Calculated properties

Formula, Symmetry, System, Method, Remark, Calculated smallest direct gap [eV], experimental value
Y2Sc3N5, C2/m, -, DFT-r2SCAN, -, 1.067, -
K2CaSnS4, P2/m, -, vdW-DF2, doubtful: the gap is so narrow that the bands may be crossed or inverted, 0.091, -
ZnSiN2, P3m1, at 12 GPa, DFT-PBEsol, -, 1.057, -
Pb3SnSTe3, R3m, +1% [0001] uniaxial strain, r²SCAN+rVV10, -, 0.699, -
bismuthinite (Bi2S3), Pnma, -1.6% uniaxial strain along [001], DD-RSH-CAM+SOC, -, 1.424, Bi2S3 (Pnma): smallest direct gap 1.7 eV (electrodeposited film)
In5Ga2P5As2, R3m, at 3 GPa, HISS+SOC, -, 1.284, -
Zn2CdS2Se, Cmc21, -, SCAN, -, 1.936, -
AcBr2I, Cmcm, -, DFT-PBEsol, -, 2.947, -